Computed values

Formula	Case	Theory	Remark	Absolute value of the vacuum-level discontinuity across the film [eV]	IP − IP_bare (each from the bulk valence band edge and averaged over both faces) [eV]
antipolar o-HfO2 (211) film (Pbca, freestanding, 5 cation layers thick)	reference cell for hkl: 10.0 × 5.2 × 5.0 Å, adsorbate loading per face: 3 HF per 89 Å²	r2SCAN+rVV10	not checked against measurements; sensitive to the arrangement of H	0.00	0.44